Formula  Case  Theory  Remark  Intrinsic coercive field from the path's steepest slope (forward) [MV/cm]  Intrinsic coercive field from the path's steepest slope (backward) [MV/cm]
scandium-doped wurtzite AlN (12.5% of cation sites)  σ = 0, Al42Sc6N48 SQS (one configuration), homogeneous P reversal, wurtzite → h-BN-like → inverted wurtzite  r²SCAN  the same calculation in r2SCAN+rVV10 missed its lab check; real films switch at far lower fields  24.7  24.5
germanium-doped Hf0.5Zr0.5O2 in the polar Pca2_1 phase, Ge on 6.25% of cation sites  uniform switching through the tetragonal structure, (001) film, ε_biax = -2%, one quasirandom Hf15Zr15Ge2O64 cell  DFT-LDA  the same calculation in r2SCAN+rVV10 missed its lab check; real films switch at far lower fields  12.1  10.6